N1 Zr1 in P-62m, no. 189, -1.2% (0001) biaxial strain | DFT-LDA | average DOS within approximately ±0.2 eV of the Fermi level: 0.677 states/eV per atom